Calculated properties

## (101)-oriented alpha-cristobalite SiO2 with 4.9 Q3 Si-OH surface sites per nm², band of the O-H stretch of weakly hydrogen-bonded OH bonded to Si (2 modes per cell) at the reacting site after the step Al-O-H* + HfCl4 → Al-O-HfCl3* + HCl (earlier: AlMe3 monomer binds at O-H and loses Me as CH4, then H2O replaces the grafted group's Me with OH, releasing CH4 (twice)), 1.6 nm² cell
r2SCAN+rVV10 results
remark: such values missed their lab check in r2SCAN+rVV10; the product may have lower forms
position of the band's lowest-lying mode in the harmonic approximation: 3763 cm⁻¹
highest harmonic normal-mode frequency within the band: 3767 cm⁻¹